| Compound | Space group | System | Functional | Remark | Result |
|---|---|---|---|---|---|
| vapor-phase protolysis WOF4 + (CH3)2NNH2 -> WO(CH3N(CH3)NH)F3 + HF | - | - | r2SCAN-D4//ωB97X-D3(BJ) | the same calculation in ωB97M-V missed its lab check on activation energies; the saddle lies below the separated products | enthalpic barrier at 298 K from infinitely separated reactants along the singlet reaction path -25.1 kJ mol⁻¹ |
| wurtzite GaN | P6$_3$mc | Ca-Ge pair (Ca$_{\mathrm{Ga}}$–Ge$_{\mathrm{Ga}}$), charge +1, spin 1/2, about C1 symmetry, nucleus: Ga with 4 N at 1.92 to 1.96 Å, 1.96 Å from the atom with the most spin, the lower in isotropic coupling's size of 2 such | DD-PBE0 on HSE06 geometries | the isotropic part lacks core polarization | isotropic hf interaction constant a of ⁶⁹Ga -93.2 MHz; ⁶⁹Ga anisotropic hyperfine parameter b (A∥ = a + 2b) 1.80 MHz |
| cubic GaAs | F$\bar{4}$3m | Bi_As at the As core of the Lomer edge dislocation, Burgers vector 1/2⟨110⟩, line along ⟨110⟩, glide plane (001), core structure: 5/7 ring, one defect per 16.0 Å of line | DFT-r2SCAN | the crystal between the cell's cores is strongly sheared | d$_{NN}$(Bi), bulk, q = 0 2.64 Å; Lowdin charge of Bi, bulk defect in charge state 0 0.20 e; relaxation volume Ω$_{rel}$ in the bulk for charge state 0 15.7 Å^3 |
| Te-substituted InSb (F-43m, 6.25% Te occupancy on the Sb site, 9.0×10²⁰ cm⁻³) | - | periodic array of neutral dopants, at the undoped r2SCAN+rVV10 lattice, no spin-orbit coupling | DFT-r2SCAN | the same calculation in HSE06 missed its lab check; the sampled k-points may miss some valleys | optical band gap widening (undoped host, same electron concentration, jellium background) 1.145 eV; optical effective mass of the undoped host with the same number of electrons added in a jellium background 0.204 m_e; Drude plasma frequency of the pristine host with the same electron concentration and a uniform compensating background 2.47 eV |
| amorphous In-Ga oxide (In:Ga = 1:5) | - | Ga atom (bonded to 4 O; 3.89 Å from the defect) at an O vacancy (charge 0; the missing O was bonded to 1 In and 2 Ga; nearest metals Ga at 1.4 Å, In at 1.7 Å, Ga at 2.6 Å, Ga at 3.5 Å and Ga at 3.5 Å) | DFT-r2SCAN | not checked against measurements; a learned potential made the glass; includes a lasting rearrangement of the glass; with the core hole its sign may differ | initial-state Ga 1s binding energy relative to the average for gallium in the defect-free film -0.27 eV; Ga 1s binding energy shift without final-state effects, relative to the same atom in the absence of the defect -0.07 eV |
| the reaction Rh(MeCp)(chd)* → Rh(chd)* + (MeCp)* on Rh(211) precovered with 7.9 O per nm² | - | 1.78 nm² cell, chd: 1,3-cyclohexadiene | optB88-vdW//rev-vdW-DF2 | the same calculation in rev-vdW-DF2 missed its lab check on clean surfaces' barriers; the layer rearranges into a higher form than its reference, and a lower one may exist; an adsorbate's ring lies on the surface, and has nearly left its metal | E$_a$ from the adsorbed reactant 0.16 eV |
| one Al adatom on strained Ti(0001) (ε$_{xx}$ = ε$_{yy}$ = +3%) | - | - | DFT-PBEsol | the program warned about an electronic state | distance to the closest Ti atom at the energetically most favorable site 2.65 Å; elevation above the unadsorbed surface's outermost atom at the energetically lowest site 1.93 Å; Hirshfeld spin moment (absolute value) of the adsorbed atom at its global-minimum adsorption site 0.02 μB |
| c-Si | - | N-O pair (N$_{\mathrm{i}}$–O$_{\mathrm{i}}$), net spin 1 μB at charge 0 and 0 μB at charge -1 | HSE06 + one-dimensional multiphonon theory | one charge is never the lowest (negative U); such values missed their lab check badly, and real capture can be far faster | direct multiphonon electron capture cross-section at 300 K, charge state 0 2.4e-14 cm²; direct multiphonon electron capture cross-section at 150 K, charge state 0 3.6e-14 cm²; direct multiphonon electron capture cross-section at 450 K, charge state 0 1.8e-14 cm²; electron capture coefficient C$_n$ at 300 K by direct multiphonon capture, initial charge state 0 5e-07 cm³/s; activation energy of the electron capture cross-section near 300 K, charge state 0 -0.02 eV |
| baddeleyite-type HfO$_2$ | - | S-H pair (S$_{\mathrm{O}}$–H$_{\mathrm{i}}$), on the O site with 3 Hf neighbours at a mean 2.08 Å, net spin 1 μB at charge +2 and 0 μB at charge +1 | DD-r2SCAN | it has rearranged away from the named sites; one charge is never the lowest (negative U); such values missed their lab check | vertical emission energy for radiative electron capture at charge state +2 3.29 eV; E$_{abs}$ for electron photoemission to the conduction band from q = +1 (vertical) 5.94 eV |
| hexagonal NbB$_2$ | P6/mmm | migration of the O interstitial, in the fastest direction, within the (001) plane, under 1 bar each of H2O and H2, as if the solution stayed dilute and no compound formed | RPBE + harmonic transition-state theory on rescaled r2SCAN geometries and vibrations | not checked against measurements; the real crystal is probably full of vacancies, unlike this ideal one | log₁₀ of the permeability Φ (atoms m⁻¹ s⁻¹) at 100 °C -50.8; log₁₀ of the permeability Φ (atoms m⁻¹ s⁻¹) at 400 °C -19.3; log₁₀ of the permeability Φ (atoms m⁻¹ s⁻¹) at 800 °C -4.5 |
| a-In–Ga–Zn–O with cation ratio In:Ga:Zn = 4:1:1 | - | O atom (bonded to 1 In, 1 Ga and 1 Zn; to 2 In, 1 Ga and 1 Zn without the defect; 2.66 Å from the defect) at an O vacancy holding one H (charge -1; as H on metal; the missing O was bonded to 3 In; nearest metals In at 1.4 Å, In at 2.2 Å, In at 2.6 Å, In at 3.6 Å and Ga at 3.8 Å) | DFT-r2SCAN | not checked against measurements; a learned potential made the glass; metals trap two of the electrons, and in HSE06 such forms are almost never as stable as charge +1; includes a lasting rearrangement of the glass; without the cell's charged background, about 0.2 eV higher per unit of positive charge; with the core hole its sign may differ | initial-state O 1s binding energy relative to the average for oxygen in the defect-free film -0.62 eV; O 1s binding energy shift without final-state effects, relative to the same atom in the absence of the defect -0.54 eV |
| orthorhombic Ni$_2$Si | Pnma | Fe diffusion by exchange with a vacancy, on Ni's site, paired with a vacancy of Ni, axes b < a < c | PBEsol on r2SCAN geometries | not checked against measurements; activation energies built on it missed their lab check | migration energy along [010] 1.33 eV; upper-bound migration barrier for diffusion in the (100) plane 1.59 eV; E$_m$ (3D), upper bound 2.00 eV; highest saddle-point energy for solute jumps, relative to the most stable solute–vacancy pair 1.33 eV |
| (110) face of alpha-PdCl$_2$ | - | reaction Pd* + THF(g) → Pd(THF)* at a top Pd atom (originally bonded to 4 Cl), 1.55 nm² cell | r2SCAN+rVV10 | not checked against measurements; a state may be metastable | ΔE$_{uptake}$ of the ligand -0.08 eV |
| hydroxylated cubic bixbyite In$_2$O$_3$(111) with 3.4 bridging OH groups per nm² | - | reaction O-H* + GaCl3 → O-GaCl2* + HCl (first ligand exchange), 1.78 nm² cell | RPBE//r2SCAN+rVV10 | not checked against measurements | E$_{ads}$ of the unreacted molecule (negative = bound) -1.22 eV |
| a 6-atom Pd cluster on bare TaC(100) | - | lowest flat-lying form | r2SCAN+rVV10 | - | shortest Pd-Pd distance in the cluster 2.80 Å; distance to the nearest surface C atom 2.01 Å; Q$_{Bader}$ of the cluster -1.51 e; total Hirshfeld spin moment of the cluster 0.0 μB; adhesion energy of the cluster to the support, without cluster relaxation energy (positive = attractive) 16.44 eV |
| amorphous Ga$_2$O$_3$ (a-Ga$_2$O$_3$) | - | O atom (bonded to 3 Ga; 3.73 Å from the defect) at interstitial H (charge -1; as H on metal; nearest metals Ga at 1.6 Å, Ga at 2.0 Å, Ga at 3.1 Å, Ga at 3.6 Å and Ga at 3.6 Å) | LAK on r2SCAN geometries | such values missed their lab check; a learned potential made the glass; usually not the lowest form at this charge | ¹⁷O quadrupolar coupling constant C_Q 5.98 MHz |